Simulation summary

| Compound | Symmetry | Theory | Remark | Formation energy referenced to the Fm3̄m phases of BaO and CaO [meV atom⁻¹] |
|---|---|---|---|---|
| Ba3CaO4 | Pm-3m | rigid-ion Morse (force field) | doubtful: the cell and its end members may not have kept one structure | 122.3 |